Calculations on IrNiGeSi [Pm] (on the lattice of CoNiGeSi) with DFT (PBE) yield a density of states N(E) averaged over approximately EF ± 0.2 eV of 0.394 states/eV per atom.
With DFT (PBEsol), we obtain for monoclinic HfSi₄TiW₂ [Pm, monoclinic] (-1% equibiaxial strain in (001)) a density of states N(E) averaged over approximately EF ± 0.2 eV of 0.380 states/eV per atom, a total energy per atom referenced to zero strain of 3.396 meV per atom and an average of the two in-plane principal stresses (tension taken as positive) of -3.397 GPa.
Calculations on hexagonal Ag₃Pd [P6̄m2, hexagonal] with r²SCAN+rVV10 yield a density of states N(E) averaged over approximately EF ± 0.2 eV of 0.333 states/eV per atom, a ⟨vF⟩ of 9.275 10⁵ m/s, a shear modulus (VRH average) of 40.78 GPa, a Hill Young's modulus EH of 110.7 GPa, a C11 of 197.8 GPa and a C12 of 112.4 GPa.
With DFT (PBE), we obtain for rhombohedral AuClInSb [R3m, rhombohedral] (under 1.5 GPa) a density of states N(E) averaged over approximately EF ± 0.2 eV of 0.500 states/eV per atom and a ⟨vF⟩ of 5.644 10⁵ m/s.